ScWO4Cl (No. 129) by r²SCAN -> magnetization M 0.00 μB per atom